Simulation summary

[vdW-DF-C09] cadmium iodide (CdI2), nanosheet (remark: without LO-TO splitting): highest zone-center phonon frequency = 185 cm⁻¹
[MACE-MPA-0 (machine-learned potential)] Si5C4Ge (I-4m2): lowest optical phonon at the zone centre (negative if imaginary) = 112.5 cm⁻¹
[optB88-vdW] Ca2H2ClBr (P4mm), -3% biaxial strain parallel to (001): energy relative to the unstrained cell = 6.864 meV/atom, mean in-plane stress, positive in tension = -2.075 GPa
[PBE+D3(BJ)] MoSeTe (P63mc), biaxially strained by +1% in the (0001) plane, cell otherwise fixed (remark: doubtful): static dielectric constant = 17.5